Relaxed structures from a DFT study of In on P's site at the P core of the 30° Shockley partial in InP (F-43m)

They can include metastable forms and reference structures, such as a clean host or a free molecule. Learned potentials proposed many of the starting structures, and made any amorphous part.

The defect in the dipole's cell (In289P287, charge -1, net moment 1 μB), relaxed in r2SCAN:
576
Lattice="22.3452 -20.4671 0.9988 21.172 20.4671 -0.9253 0 0 16.707" pbc="T T T"
P 13.008 9.806 -0.409
In 27.547 7.21 -0.252
P 27.511 9.762 -0.251
In 15.438 10.639 -0.276
In 29.908 10.631 -0.331
P 17.893 6.385 -0.231
P 25.139 6.368 -0.194
In 20.311 7.225 -0.191
P 20.287 9.783 -0.205
In 22.701 10.631 -0.198
P 15.471 13.2 -0.247
P 22.708 13.189 -0.156
In 17.897 14.046 -0.168
In 25.117 14.046 -0.191
In 25.213 3.814 -0.136
P 17.971 16.602 -0.073
P 25.166 16.603 -0.107
In 15.767 0.415 0.028
In 22.932 0.412 0.021
In 20.397 17.47 -0.05
P 13.404 -0.475 0.096
In 27.994 -2.978 0.233
In 13.483 -3.034 0.301
P 30.529 -7.218 0.389
P 32.977 -3.736 0.368
In 11.188 -6.59 0.522
In 32.95 -6.315 0.482
P 11.19 -4.101 0.523
P 8.739 -7.304 0.632
In 6.401 -2.987 0.724
In 35.419 -2.927 0.851
P 6.45 -0.413 0.898
In 4.1 0.451 1.013
P 42.963 -0.439 1.107
In 40.57 0.424 1.172
P 35.62 -0.398 1.283
P 4.405 3.002 1.255
In 6.84 3.877 1.332
P 6.915 6.431 1.431
In 35.928 3.876 1.522
P 35.974 6.425 1.563
In 9.362 7.221 1.608
P 11.876 2.918 1.701
P 33.522 3.121 1.692
In 31.146 7.275 1.708
P 31.132 9.816 1.739
In 11.796 10.684 1.661
In 14.283 3.823 1.828
P 14.24 6.385 1.755
P 28.761 6.378 1.831
In 16.665 7.228 1.845
P 16.655 9.787 1.822
In 26.312 10.623 1.843
P 19.177 2.973 1.947
In 28.824 3.82 1.89
P 21.523 6.374 1.903
In 23.934 7.22 1.894
P 23.903 9.776 1.887
In 19.075 10.633 1.881
P 19.096 13.191 1.923
P 26.306 13.176 1.883
In 21.512 14.046 1.94
P 9.949 -0.647 2.025
P 31.262 -0.454 1.978
P 26.424 2.967 1.957
In 21.589 3.819 1.965
P 21.576 16.603 2.034
In 23.993 17.468 2.002
P 24.171 -0.441 2.105
In 19.325 0.421 2.121
In 26.571 0.414 2.069
P 16.926 -0.43 2.166
In 12.223 0.403 2.197
P 19.532 -17.484 2.302
In 21.939 -16.619 2.254
P 22.008 -14.06 2.338
In 24.424 -13.208 2.343
In 21.99 -6.391 2.338
P 21.924 -3.837 2.26
In 17.079 -2.984 2.296
In 24.336 -2.991 2.267
In 33.508 0.655 2.334
In 17.201 -13.196 2.401
P 17.203 -10.643 2.429
P 24.445 -10.648 2.372
In 19.608 -9.794 2.378
In 26.864 -9.798 2.416
P 19.581 -7.239 2.358
P 26.854 -7.239 2.383
P 14.691 -3.852 2.403
P 29.231 -3.834 2.355
In 31.652 -2.949 2.393
In 14.744 -6.407 2.454
In 29.277 -6.39 2.458
In 9.977 -3.126 2.547
P 31.728 -10.669 2.558
In 12.384 -9.854 2.581
P 12.37 -7.317 2.636
P 34.165 -7.209 2.599
In 7.536 -6.439 2.722
In 36.601 -6.395 2.829
P 7.558 -3.894 2.791
P 36.662 -3.837 2.922
In 7.826 0.43 2.926
In 39.111 -3.01 3.021
P 2.973 -0.438 3.113
P 39.373 -0.461 3.242
In 0.588 0.435 3.167
In 36.982 0.367 3.353
P 8.109 2.957 3.393
P 37.102 2.949 3.573
In 10.575 3.728 3.724
P 10.58 6.317 3.719
In 34.78 7.247 3.672
In 32.38 3.978 3.809
P 32.347 6.504 3.8
In 12.997 7.215 3.826
P 13.005 9.791 3.768
In 29.928 10.651 3.837
P 17.886 6.375 3.947
In 27.556 7.233 3.92
P 27.525 9.787 3.923
In 15.431 10.637 3.9
P 15.457 13.201 3.929
P 15.522 2.967 3.955
P 30.034 2.964 3.965
In 17.945 3.817 4.019
In 25.214 3.821 4.036
P 25.15 6.377 3.979
In 20.305 7.222 3.985
P 20.287 9.78 3.97
In 22.702 10.632 3.978
P 22.716 13.191 4.019
In 17.884 14.041 4.013
In 25.128 14.049 3.985
In 30.121 0.386 4.106
P 22.812 2.97 4.06
P 17.949 16.598 4.116
P 25.188 16.61 4.072
In 20.372 17.464 4.13
P 27.73 -0.45 4.194
P 20.575 -0.437 4.196
In 15.686 0.42 4.245
In 22.968 0.419 4.182
P 23.129 -17.473 4.343
In 25.549 -16.61 4.346
In 20.712 -2.988 4.342
In 18.319 -16.632 4.399
P 25.628 -14.05 4.438
In 20.798 -13.21 4.431
P 23.206 -7.241 4.434
In 18.375 -6.395 4.45
P 18.313 -3.842 4.374
P 25.561 -3.842 4.375
In 27.98 -2.991 4.417
P 13.275 -0.444 4.391
P 18.392 -14.069 4.476
In 28.048 -13.186 4.51
P 20.813 -10.65 4.463
P 28.086 -10.626 4.521
In 16.003 -9.805 4.53
In 23.226 -9.798 4.457
P 15.977 -7.254 4.521
In 25.624 -6.397 4.46
P 32.99 -3.725 4.542
In 13.481 -2.998 4.486
P 13.612 -10.683 4.635
In 30.518 -9.786 4.626
P 30.532 -7.213 4.566
In 11.133 -6.4 4.695
In 32.953 -6.307 4.657
P 11.085 -3.829 4.731
P 8.736 -7.267 4.804
In 6.434 -3.006 4.915
In 35.458 -2.971 5.022
P 6.677 -0.441 5.059
In 33.593 0.646 5.131
In 4.261 0.433 5.166
P 42.882 -0.443 5.298
In 40.494 0.426 5.376
P 4.434 2.99 5.422
P 35.84 -0.475 5.486
In 6.874 3.832 5.475
P 6.925 6.395 5.59
In 35.956 3.878 5.68
P 35.987 6.422 5.744
In 9.361 7.213 5.776
In 11.793 10.678 5.834
P 11.831 2.881 5.904
P 33.566 3.095 5.865
P 14.226 6.358 5.937
In 31.142 7.29 5.906
P 31.131 9.831 5.919
In 14.264 3.788 6.017
In 28.814 3.829 6.031
P 28.757 6.387 6.003
In 16.653 7.214 6.022
P 16.648 9.776 5.995
In 26.315 10.62 6.02
P 19.19 2.976 6.119
P 26.417 2.97 6.129
In 21.6 3.823 6.14
P 21.527 6.377 6.077
In 23.939 7.222 6.067
P 23.905 9.777 6.062
In 19.071 10.625 6.056
P 19.096 13.184 6.094
P 26.303 13.173 6.066
In 21.512 14.043 6.112
P 31.467 -0.382 6.181
P 21.574 16.601 6.201
In 23.985 17.476 6.168
P 16.992 -0.441 6.286
P 24.147 -0.443 6.294
In 19.376 0.426 6.268
In 26.536 0.417 6.268
In 21.921 -16.615 6.435
P 21.923 -3.838 6.444
In 24.334 -2.991 6.448
P 19.512 -17.482 6.481
P 21.999 -14.056 6.517
In 24.412 -13.196 6.522
P 24.443 -10.637 6.55
P 19.584 -7.239 6.542
In 21.992 -6.392 6.519
P 14.723 -3.87 6.543
P 29.256 -3.809 6.528
In 17.108 -2.994 6.457
In 12.104 0.392 6.548
In 17.21 -13.195 6.577
P 17.208 -10.642 6.614
In 19.612 -9.794 6.558
In 26.863 -9.784 6.599
P 26.861 -7.225 6.562
In 14.765 -6.422 6.612
In 29.286 -6.37 6.632
In 31.68 -2.905 6.569
P 31.726 -10.677 6.73
In 12.384 -9.851 6.713
P 12.377 -7.309 6.718
P 34.16 -7.214 6.774
In 7.535 -6.454 6.913
In 9.936 -3.119 6.924
In 36.596 -6.402 7.017
P 7.53 -3.907 7.009
P 36.648 -3.846 7.129
In 39.088 -2.997 7.21
P 2.986 -0.428 7.215
In 0.598 0.437 7.293
In 7.677 0.442 7.258
P 39.309 -0.445 7.464
In 36.919 0.447 7.609
P 8.086 2.968 7.583
P 9.932 -0.639 7.75
P 37.101 2.999 7.767
In 34.77 7.254 7.842
In 10.56 3.745 7.923
P 10.571 6.329 7.896
P 13.004 9.793 7.942
In 32.365 3.893 7.955
P 32.356 6.445 7.964
In 12.993 7.218 8.002
In 29.914 10.64 8.02
P 15.553 2.975 8.129
P 29.997 2.997 8.13
P 17.894 6.388 8.121
In 27.552 7.218 8.1
P 20.286 9.783 8.147
P 27.517 9.773 8.102
In 15.434 10.631 8.076
P 15.467 13.193 8.105
In 30.174 0.451 8.211
P 22.814 2.97 8.239
In 17.966 3.835 8.189
In 25.219 3.82 8.217
P 25.145 6.375 8.158
In 20.313 7.228 8.16
In 22.701 10.629 8.154
P 22.704 13.186 8.196
In 17.892 14.041 8.184
In 25.113 14.036 8.164
P 25.136 16.591 8.249
P 27.78 -0.433 8.342
P 17.965 16.598 8.28
In 20.388 17.468 8.305
P 20.552 -0.433 8.388
In 15.86 0.439 8.377
In 22.949 0.417 8.374
P 23.133 -17.472 8.509
In 25.556 -16.609 8.508
In 20.706 -2.985 8.523
P 13.526 -0.487 8.475
In 18.329 -16.621 8.587
P 25.627 -14.05 8.604
In 20.798 -13.204 8.613
P 20.817 -10.645 8.643
In 23.228 -9.793 8.637
P 23.213 -7.236 8.613
In 18.368 -6.394 8.63
In 25.628 -6.384 8.636
P 18.304 -3.838 8.56
P 25.572 -3.83 8.551
In 13.555 -3.044 8.65
In 27.993 -2.976 8.587
P 18.394 -14.061 8.658
In 28.055 -13.21 8.67
P 28.087 -10.644 8.69
In 15.991 -9.804 8.709
P 15.966 -7.249 8.705
P 30.526 -7.215 8.74
P 32.975 -3.736 8.721
P 13.591 -10.664 8.8
In 30.512 -9.787 8.795
In 11.186 -6.583 8.846
In 32.948 -6.315 8.833
P 11.236 -4.067 8.851
P 8.742 -7.287 8.985
In 6.357 -3.007 9.108
In 35.418 -2.928 9.204
P 6.395 -0.443 9.255
In 4.062 0.471 9.362
P 42.947 -0.441 9.462
In 40.558 0.424 9.527
P 35.62 -0.398 9.638
P 4.408 3.009 9.605
In 6.864 3.837 9.666
P 6.919 6.399 9.771
In 35.928 3.876 9.878
P 35.974 6.424 9.92
P 9.982 -0.651 9.999
P 11.892 2.928 10.048
P 33.522 3.12 10.046
In 9.353 7.232 9.95
In 11.795 10.684 10.01
P 14.245 6.389 10.108
In 31.148 7.275 10.058
P 31.135 9.817 10.087
In 14.303 3.829 10.185
In 28.825 3.821 10.243
P 28.762 6.379 10.183
In 16.67 7.231 10.201
In 23.939 7.225 10.247
P 16.655 9.789 10.175
P 23.908 9.781 10.239
In 19.076 10.634 10.235
In 26.317 10.628 10.198
P 26.312 13.183 10.238
P 31.261 -0.453 10.332
P 19.19 2.978 10.296
P 26.425 2.968 10.31
In 21.599 3.825 10.316
P 21.528 6.379 10.254
P 19.095 13.192 10.275
In 21.51 14.045 10.294
In 26.573 0.416 10.426
P 21.569 16.602 10.388
In 23.982 17.467 10.364
P 16.97 -0.429 10.516
P 24.173 -0.439 10.465
In 12.255 0.412 10.472
In 19.36 0.428 10.476
In 21.931 -16.616 10.609
P 21.927 -3.835 10.62
In 17.105 -2.984 10.649
In 24.338 -2.989 10.624
P 19.526 -17.483 10.657
P 22.003 -14.058 10.693
In 24.417 -13.203 10.697
P 24.442 -10.644 10.726
In 19.609 -9.794 10.734
P 19.584 -7.238 10.718
P 26.852 -7.234 10.735
In 21.992 -6.39 10.695
P 29.23 -3.832 10.708
In 31.651 -2.949 10.746
In 33.508 0.655 10.689
In 17.201 -13.197 10.757
P 17.204 -10.643 10.788
In 26.859 -9.79 10.765
In 14.759 -6.411 10.802
In 29.276 -6.388 10.81
P 14.717 -3.854 10.764
In 9.98 -3.13 10.842
P 31.723 -10.662 10.903
In 12.388 -9.858 10.913
P 12.381 -7.32 10.946
P 34.164 -7.209 10.949
In 7.543 -6.434 11.087
P 7.565 -3.882 11.148
In 36.6 -6.395 11.18
In 7.828 0.428 11.186
P 36.661 -3.837 11.275
In 39.109 -3.009 11.376
P 2.954 -0.438 11.455
In 0.573 0.438 11.518
P 39.37 -0.461 11.6
In 36.98 0.369 11.71
P 8.146 2.944 11.735
P 37.1 2.951 11.931
In 34.777 7.256 12.024
In 10.603 3.783 12.063
P 10.581 6.359 12.056
P 13.009 9.807 12.118
In 32.38 3.98 12.162
P 32.346 6.506 12.153
In 13.006 7.235 12.176
In 29.926 10.642 12.188
P 15.541 2.982 12.307
P 30.034 2.964 12.319
P 17.895 6.383 12.3
P 25.149 6.374 12.333
In 20.312 7.227 12.337
In 27.555 7.228 12.273
P 20.291 9.785 12.323
P 27.522 9.781 12.277
In 15.437 10.648 12.252
In 22.705 10.635 12.33
P 15.46 13.209 12.282
In 25.131 14.052 12.342
P 22.81 2.97 12.415
In 17.961 3.825 12.369
In 25.213 3.819 12.391
P 22.719 13.194 12.37
In 17.887 14.046 12.366
P 25.198 16.614 12.421
In 22.966 0.418 12.543
In 30.121 0.386 12.46
P 17.951 16.602 12.471
In 20.374 17.466 12.488
P 20.572 -0.436 12.565
P 27.73 -0.45 12.551
In 15.694 0.432 12.562
P 23.127 -17.47 12.693
In 25.547 -16.605 12.697
P 18.311 -3.839 12.739
P 25.561 -3.841 12.732
In 20.711 -2.988 12.701
P 13.281 -0.431 12.66
In 18.317 -16.631 12.756
P 18.39 -14.068 12.833
P 25.627 -14.046 12.787
In 20.796 -13.208 12.789
In 28.047 -13.181 12.84
P 20.813 -10.648 12.821
In 23.225 -9.797 12.813
P 23.206 -7.24 12.791
In 18.372 -6.393 12.807
In 25.624 -6.396 12.816
In 13.466 -2.996 12.83
In 27.981 -2.991 12.772
P 28.087 -10.622 12.863
In 15.999 -9.801 12.886
P 15.972 -7.25 12.882
P 30.532 -7.211 12.918
P 32.99 -3.724 12.895
P 13.605 -10.671 12.984
In 30.519 -9.783 12.977
In 11.138 -6.429 13.006
In 32.954 -6.306 13.009
P 11.091 -3.876 13.003
P 8.737 -7.281 13.157
In 6.452 -3.002 13.298
In 35.458 -2.97 13.375
P 6.7 -0.427 13.359
In 4.272 0.432 13.485
In 33.593 0.648 13.487
P 42.886 -0.441 13.657
In 40.496 0.427 13.733
P 35.839 -0.474 13.842
P 4.441 2.992 13.765
In 6.867 3.871 13.788
P 6.927 6.427 13.921
In 35.954 3.886 14.035
P 35.982 6.432 14.099
In 9.369 7.224 14.132
P 11.894 3.047 14.21
P 33.565 3.098 14.219
In 11.797 10.686 14.189
P 14.257 6.423 14.289
In 31.14 7.289 14.259
P 16.664 9.805 14.348
P 31.128 9.828 14.273
In 28.812 3.827 14.385
In 14.32 3.868 14.365
P 21.521 6.37 14.431
P 28.756 6.384 14.356
In 16.681 7.25 14.376
In 23.932 7.211 14.422
P 23.893 9.764 14.416
In 19.085 10.641 14.41
In 26.302 10.6 14.375
P 26.283 13.146 14.42
P 19.105 13.197 14.448
P 31.468 -0.382 14.535
P 19.182 2.973 14.476
P 26.414 2.968 14.484
In 21.593 3.816 14.496
In 21.521 14.051 14.466
In 24.002 17.48 14.523
P 16.945 -0.435 14.642
In 19.34 0.421 14.626
In 26.534 0.415 14.624
P 21.587 16.609 14.554
P 24.144 -0.445 14.654
In 12.078 0.539 14.713
P 19.514 -17.481 14.834
In 21.924 -16.615 14.789
P 21.92 -3.838 14.803
In 17.078 -2.989 14.811
In 24.331 -2.993 14.805
P 22.002 -14.057 14.87
In 17.207 -13.191 14.933
In 24.417 -13.197 14.876
P 24.446 -10.638 14.903
In 19.609 -9.792 14.914
In 26.867 -9.787 14.948
P 19.578 -7.237 14.9
P 26.864 -7.227 14.914
In 21.988 -6.392 14.876
P 14.69 -3.854 14.904
P 29.258 -3.81 14.882
In 31.681 -2.905 14.923
P 17.203 -10.638 14.97
In 14.744 -6.408 14.965
In 29.289 -6.372 14.987
P 31.73 -10.667 15.083
In 12.378 -9.838 15.066
P 12.358 -7.298 15.07
P 34.163 -7.207 15.127
In 9.959 -3.145 15.201
In 7.514 -6.487 15.268
In 36.599 -6.398 15.371
P 7.543 -3.966 15.353
P 36.65 -3.842 15.482
In 39.091 -2.994 15.565
P 3.015 -0.422 15.559
In 0.621 0.436 15.644
In 7.611 0.605 15.554
P 39.312 -0.443 15.82
P 8.051 3.098 15.931
In 36.921 0.449 15.962
In 9.999 -0.607 16.132
P 37.102 3.002 16.119
In 34.764 7.266 16.199
In 10.567 3.749 16.26
In 32.365 3.895 16.31
P 10.577 6.341 16.252
P 32.354 6.447 16.319
In 12.996 7.233 16.358
P 15.539 2.97 16.482
P 29.997 2.997 16.484
In 17.951 3.826 16.547
In 30.174 0.451 16.564
P 22.806 2.965 16.595
P 20.529 -0.435 16.743
P 27.78 -0.434 16.696
P 23.142 -17.473 16.86
In 18.331 -16.621 16.94
In 25.566 -16.614 16.86
P 18.285 -3.833 16.912
P 25.574 -3.834 16.904
In 20.69 -2.987 16.876
P 18.395 -14.061 17.011
P 25.635 -14.053 16.956
In 20.801 -13.205 16.967
In 28.06 -13.207 17.02
P 20.819 -10.647 16.996
P 28.09 -10.641 17.042
In 23.231 -9.795 16.99
P 23.214 -7.238 16.965
In 18.354 -6.389 16.984
In 25.63 -6.39 16.99
In 15.982 -9.796 17.063
P 15.949 -7.241 17.058
P 13.579 -10.649 17.16
In 30.518 -9.79 17.154
